Calculated properties

With DFT-r2SCAN, we obtain for the (100) surface of AgCu2Al2 (P4/mbm) (3.6 Å film) a density of states within about 0.2 eV of the Fermi energy of 0.305 states/eV per atom.

Calculations on CrMoAs2 (Pmc21) with DFT-r2SCAN yield a density of states within about 0.2 eV of the Fermi energy of 0.703 states/eV per atom.

Calculations on the (10-11) surface of Be2Zr (P6/mmm) (9.2 Å film) with mTASK yield a density of states within about 0.2 eV of the Fermi energy of 0.433 states/eV per atom.

Calculations on the (10-11) surface of HfTi6Sn4 (R-3m) (9.5 Å film) with DFT-HSE06 yield a density of states within about 0.2 eV of the Fermi energy of 0.603 states/eV per atom.

Calculations on tetragonal Ba2Y2Bi2S (I4/mmm) with rev-vdW-DF2 yield a density of states within about 0.2 eV of the Fermi energy of 1.074 states/eV per atom.

Calculations on the (110) surface of tetragonal Ti5In4Ga (P4/mmm) (4.1 Å thin film) with DFT-HSE06 yield a density of states within about 0.2 eV of the Fermi energy of 1.089 states/eV per atom.

Calculations on WPt2Cu (P4/mmm) with DFT (LDA) yield a density of states within about 0.2 eV of the Fermi energy of 0.450 states/eV per atom and a mean magnitude of the group velocity on the Fermi surface of 5.811 10⁵ m/s.

With DFT-HSE06, we obtain for a (110)-oriented slab of MgZrZn2 (approx. thickness 12 Å, Li instead of the outermost Mg) a density of states within about 0.2 eV of the Fermi energy of 0.477 states/eV per atom.